Simulation summary

## Sc8MgRu12Sn3 (I4/mmm)
Meep, on r²SCAN results
wire-grid extinction ratio (ER) at λ = 365 nm: 47.7 dB
wire-grid transmittance T at λ = 365 nm: 60 %

## Re3OsN (P63mc)
GGA-PBEsol results
net spin moment: 0.00 Bohr magnetons per atom

## TlCuSe4 (P212121)
DD-r²SCANH with spin-orbit coupling results
difference between the lowest direct and fundamental band gaps (E_dir − Eg) in DD-r2SCANH: 0.00 eV

## Tb12P3Se10 (R-3m)
r²SCAN results
remark: 4f moments left out
net spin moment: 0.00 Bohr magnetons per atom

## Hf4S7Cl (P3m1)
r²SCAN+rVV10 results
ρ_calc: 6.07 g/cc
energy above the lowest-energy combination of other phases: 34 meV atom⁻¹
cohesive energy of the solid: 5.94 eV atom⁻¹
DOS at EF: 0.38 per eV per atom

## Ag2CdGeO4 (Pmn21)
HSE06+D3 results
ΔHf: -0.92 eV atom⁻¹

## ScHf3N (Pmn21)
r²SCAN, from the optical spectrum results
Drude plasma frequency: 1.93 eV

## Ba3ZnAl2Si3 (P-62m)
r²SCAN+rVV10 results
net spin moment: 0.06 Bohr magnetons per atom

## VO2 (P4/nmm)
r²SCAN+D4 results
ρ_calc: 4.50 g/cc
energy above the lowest-energy combination of other phases: 128 meV atom⁻¹
experiment: VO2 (monoclinic, P21/c): density 4.65 g/cm³ (X-ray density)

## IrSiP (Pmn21)
HSE results
theoretical electronic band gap: 0.48 eV

## Tl2Si2O5 (Pbcn), start: r²SCAN, carriers: holes
G0W0@r²SCAN results
G₀W₀ quasiparticle hole mass in the direction of smallest mass: 0.63 m0
G₀W₀ quasiparticle hole mass in the direction of largest mass: 4.46 m0
assured G0W0 hole DOS effective mass: 1.18 m0
Nv*K* (holes, G_0W_0): 1.3
assured hole complexity factor (G0W0): 1.3

## xenotime-type NdPO4
HSE results
remark: 4f levels left out
theoretical electronic band gap: 7.38 eV